{"compound": "Li2AgSb", "space_group": "Cmcm, no. 63", "method": "WC", "calculated HOMO-LUMO gap [eV]": 0.138}
{"compound": "Ga2Al4P2SbAs3", "space_group": "P1, no. 1", "method": "PBEsol", "remark": "doubtful", "conduction-band effective mass [mₑ]": 0.33}
{"compound": "alpha-SnO", "space_group": "P4/nmm, no. 129", "system": "nanosheet, 5-layer stack", "method": "rVV10", "ionization energy [eV]": 4.36, "expt.": "SnO (P4/nmm): ionisation energy 4.65 eV (film, p-type, measured in air, photoelectron spectroscopy in air)"}
{"compound": "Au5Sb", "space_group": "R32, no. 155", "method": "PBE+D3(BJ)", "remark": "doubtful", "mean density of states in a window of roughly ±0.4 eV centred on E_F [states/eV per atom]": 0.288}
{"compound": "Cu3Ti-type Cu3Sn", "system": "(100) surface plane, 6.4 Å thick film", "method": "r2SCAN", "mean density of states in a window of roughly ±0.2 eV centred on E_F [states/eV per atom]": 0.373}
{"compound": "BAlAsBi", "space_group": "R3m", "system": "(11-20) surface, 7.9 Å film", "method": "PBE+D4", "remark": "doubtful: it includes the strain energy of another functional's geometry", "surface energy γ [J/m2]": 0.89}
{"compound": "ordered Hf0.5Ti0.5O2", "space_group": "C2/m, no. 12", "system": "(001) surface plane, 6.5 Å thick film", "method": "PET-OMat-S (machine-learned potential)", "surface energy γ [J/m2]": 1.09}
{"compound": "CoCu2", "space_group": "Fm-3m", "system": "(311) surface, 6.6 Å film", "method": "MEAM (force field)", "surface energy γ [J/m2]": -0.02}